First-principles data

## third transition state in the aqueous cleavage of the Si-H bond of SiF3-H by F⁻, 3 further explicit waters, etchant at 1 mol/L, associative path; at this point: Si-H breaks and 3 H transfers
ωB97M-V/SMD//B3LYP-D4 results
Si-H WBO (bond to leaving group): 0.41
IAO atomic charge at the Si centre: 1.89 e
q_IAO(leaving H): -0.29 e

## Ruddlesden-Popper Sr3Ti2O7, (001) film at +2% biaxial strain, space group Cmc21, the ideal Ruddlesden-Popper cell's axes a ≤ b, single domain at 0 K and fixed strain
GGA-PBEsol results
remark: the same calculation in r2SCAN+rVV10 missed its lab check; functionals give different space groups; the cell is polar, so this may be a frozen ferroelectric's response
smallest principal value of the zero-frequency dielectric tensor: 24.3
median eigenvalue of the static permittivity tensor εs: 73.3
highest principal value of the static permittivity tensor: 117

## am-Ga2O3, Ga atom (neighbours O at 1.85, 1.88, 1.91, 1.95 and 2.03 Å; nearest metal Ga at 2.85 Å; 5.25 Å from the defect) at an O vacancy holding one H (charge 0; as H on metal; the missing O was bonded to 3 Ga; nearest metals Ga at 1.8 Å, Ga at 2.2 Å, Ga at 2.2 Å, Ga at 3.0 Å and Ga at 3.2 Å)
r²SCAN results
remark: not checked against measurements; a learned potential made the glass; this method's Ga and In couplings were 30 to 70% too small in two measured radicals; the isotropic part lacks core polarization; this form is never the stable one in HSE06
A_iso(⁶⁹Ga): 62.2 MHz
principal value of A(⁶⁹Ga) with the smallest magnitude: 60.2 MHz
gallium-69 principal hyperfine parameter A of intermediate magnitude: 60.3 MHz
gallium-69 principal hyperfine parameter A of largest magnitude: 65.9 MHz

## β-Si3N4(0001) surface with 6.0 NH2 and 6.0 NH groups per nm², surface N atom (bonded to 3 Si, and to Hf of the adsorbate; 1.2 Å below the adsorbate-free surface's top heavy atom) beside the adsorbed product of the step N-H* + N-Hf(NEtMe)3* → (N)2Hf(NEtMe)2* + HNEtMe (earlier: Hf(NEtMe)4 binds at N-H and loses NEtMe as HNEtMe), coverage 0.67 × 10¹⁴ cm⁻²
PBEsol ΔSCF on r2SCAN+rVV10 geometries results
remark: its lab check passed, but had no case like this; the product may have lower forms
N 1s XPS peak position on a binding-energy scale zeroed at the adsorbate-free surface's vacuum level and calibrated with one measured line: 400.86 eV
ΔEB(N 1s) relative to the substrate line: 0.31 eV

## Si(100)-(2×1) slab with one OH at the same end of every dimer in a row and one H at the opposite end, C atom (in CH2O2; bonded to H and 2 O, and to Si of the surface) of reacted HCOOH (inserted into a surface Si-Si bond), coverage 0.85 × 10¹⁴ cm⁻²
PBEsol ΔSCF on r2SCAN+rVV10 geometries results
remark: not checked against measurements; other products may be lower
C 1s XPS chemical shift with respect to C bound to H and 2 O in gas-phase HCOOH: -4.00 eV

## low-density amorphous structure of InGaZnO4 at 5.24 grams per cubic centimetre, O atom (bonded to 1 Ga and 3 Zn; to 1 Ga and 2 Zn without the defect; 2.58 Å from the defect) at interstitial H (charge -1; as H on metal; nearest metals Zn at 1.6 Å, Zn at 1.7 Å, Ga at 2.7 Å, Zn at 3.1 Å and In at 3.1 Å)
LAK on r2SCAN geometries results
remark: such values missed their lab check; a learned potential made the glass; usually not the lowest form at this charge; the sign means little, as η is near 1
C_Q (e²qQ/h) of ¹⁷O: -2.31 MHz

## clean α-Al2O3(0001), etch step *OH + *OH → *O + H2O(g) (H2O forming from OH and a neighbouring OH; once the site has reacted with 2 HCl), surface area of 1.37 nm² per cell
r2SCAN+rVV10 results
remark: not checked against measurements
energy to desorb the gaseous product: 1.39 eV

## CoCp(CO)2 adsorbed on Ru(0001), with a full layer of H in fcc hollows, coverage 0.99 per nm², intact
r2SCAN+rVV10 results
shortest non-bonded adsorbate H to surface Ru distance: 3.14 Å

## the gas-phase reaction HfCl3(NHEt) → HfCl3 + NHEt
a collision-limit estimate on ωB97M(2)//PBE0-D3(BJ) results
remark: not checked against measurements
upper bound on log10(k∞/s⁻¹) at 200 °C: -28.7
upper bound on log10(k∞/s⁻¹) at 300 °C: -20.4
upper bound on log10(k∞/s⁻¹) at 400 °C: -14.6

## second transition state in the aqueous cleavage of the Si-H bond of SiH(SiH3)2-H (a cluster model of silicon) by HF2⁻ with NH4⁺, 3 further explicit waters, etchant at 1 mol/L, its parts already together, associative path; at this point: Si-H breaks and H transfer
ωB97M-V/SMD//B3LYP-D4 results
Si-H WBO (bond to leaving group): 0.35
IAO atomic charge at the Si centre: 0.57 e
q_IAO(leaving H): -0.28 e

## alpha-quartz SiO2 [P3221], N on O's site
r2SCAN with HSE06 band edges results
remark: this method missed its lab check on levels
zero-phonon line energy E_ZPL for capture of an electron by the defect with charge 0: 3.99 eV
Franck–Condon shift for electron capture at charge 0: 1.24 eV
avg. phonon energy (e⁻ capture at q = 0): 102 meV
lower bound on the Huang–Rhys factor S for electron capture in charge state 0: 12.2
classical barrier height Eb for radiationless electron capture at defect charge 0: 1.52 eV
luminescence band width at 300 K for capture of an electron by the defect with charge 0: 0.85 eV

## Cu(111) (clean surface), tetrakis(tert-butoxo)hafnium adsorbed on a full inhibitor layer of aniline (bound by aniline → C6H6N* + ½ H2; 5.4 per nm²), 1.48 nm² surface unit cell, gas-phase pressure of 10 Pa
transition-state theory on r2SCAN+rVV10 results
remark: not checked against measurements; with estimated vibrations
log₁₀ of the equilibrium fractional surface coverage of the undissociated molecule at 250 °C, reactions excluded: -10.9